DFT results

* alpha-cristobalite SiO2 in P43212, (100) surface, 12.6 Å film: HSE06@PBE E_vac − E_VBM 8.18 eV; vs experiment: SiO2 (amorphous): ionisation energy 9.4 eV
* Lu2AlGaO6 in Cm: GGA-PBE (remark: doubtful: it includes the strain energy of another functional's geometry) energy of mixing ΔE_mix (reference states: AlGa3O6 and Lu3AlO6, both in space group Cm) 6.090 meV per atom
* spinel Ni3O4: GGA-PBEsol (remark: doubtful: it includes the strain energy of another functional's geometry) E_f -0.85 eV atom⁻¹
* SnSi2O6 in #5, gallium atom occupying a tin lattice site (Ga_Sn), 1 of 4 replaced: PBE+D3 total spin moment per cell 1 μB, maximum local spin moment 0.182 μB
* clinopyroxene MgGeO3(0 0 1) surface, 10.3 Å thick film: GGA-PBE surface energy γ 1.16 J/m^2
* Na3Pb2 in C2/m, (110) surface, 10.1 Å film: GGA-PBE (remark: doubtful: it includes the strain energy of another functional's geometry) surface energy γ 0.19 J/m^2
* B2 PdIn: WC DOS near E_F (about ±0.4 eV) 0.343 states/eV per atom
* Al2CS in #166, neutral sulfur-on-aluminum antisite (S_Al), 28-atom supercell, elemental reference states: GGA-PBE (remark: doubtful: it includes the strain energy of another functional's geometry) defect formation energy 3.51 eV
* AuCuBi in P4/nmm, (100) surface, 4.2 Å film: GGA-PBEsol work function 4.43 eV
* PbI2(0 0 1) surface in #136, 11.8 Å thick film: GGA-PBEsol electron affinity (EA) 4.01 eV
* Ge2Sb4Se3Te5, neutral Sb vacancy (site 2 of 4) in a sheet, 28-atom cell, from the pure elements: DFT-LDA (remark: doubtful: it includes the strain energy of another functional's geometry) defect formation energy 1.02 eV
* CdZn4SSe4 in Cm, Sb substituting for Zn (site 1 of 4), 1 in 12: GGA-PBEsol ΔE_sub 2.43 eV
* AlB2P2As in #156: PET-OMAD-S (machine-learned potential) (remark: without LO-TO splitting) top zone-centre optical mode 726 cm-1
* ullmannite-type NiSbSe(0 0 1) surface, 9.0 Å thick film: GGA-PBEsol average distance from each atom to its closest neighbor 2.414 Å, slab thickness d between the centres of the outermost atoms 7.526 Å, minimum nearest-neighbour distance 2.362 Å
* GeSi3C3Sn(11-20) surface in #156, 5.0 Å thick film: PET-OMAD-S (machine-learned potential) surface energy γ 1.31 J/m^2
* MoSeTe in P-6m2, neutral Se-on-Mo antisite (next to 6 Te), 24-atom cell: DFT-LDA (remark: doubtful: the moment doesn't fit the electron count, so bands are partly filled on this k-mesh) calculated ε(lowest unoccupied) − ε(highest occupied) 0.000 eV
* zinc-blende GaN in F-43m: GGA-PBEsol (remark: doubtful: it includes the strain energy of another functional's geometry) E_f -0.52 eV atom⁻¹; vs experiment: GaN (P63mc): formation enthalpy -37.7 kcal/mol (standard heat of formation extracted from N2 equilibrium pressure curve, equilibrium N2 pressure)
* LiAg2Ga in #225, neutral vacancy on the gallium sublattice (V_Ga), periodic cell with 32 atoms: GGA-PBEsol DOS near E_F (about ±0.4 eV) 0.275 states/eV per atom
* Fe3Ni3Au2 in #10: PET-OMat-S (machine-learned potential) cell volume per atom 13.1 Å3/atom
* MoP(11-20) surface in #187, 9.7 Å thick film: GGA-PBE work function 4.57 eV
* Pd3PtSe4S4 in #2: GGA-PBEsol mean separation ⟨d⟩ between platinum and its 4 closest neighbors 2.371 Å
* Pt3NiSi4 in #26: GGA-PBEsol E_f -0.66 eV atom⁻¹
* SiC in Cm, neutral C vacancy (next to 3 C), 30-atom cell: WC (remark: doubtful) DOS near E_F (about ±0.4 eV) 0.181 states/eV per atom
* Cs2SnF6(11-20) surface in #164, 12.6 Å thick film: PET-MAD-S 1.6 (machine-learned potential) surface energy γ 0.34 J/m^2